{"compound": "Cs3ThU3Se8", "space_group": "R-3m", "method": "HSE06 hybrid DFT", "theoretical band gap [eV]": 0.82}